formula & space group & system & method & density of states within about 0.4 eV of the Fermi level [states/eV per atom] \\
\hline
RuPtCu₂Al₈ & C222 & neutral platinum-on-copper antisite defect (next to 8 Al and 2 Ru), 36-atom supercell & PBE & 0.413 \\
HfTaNbC₃ & Imm2 & neutral niobium-on-hafnium antisite defect, 30-atom supercell & r²SCAN & 0.286 \\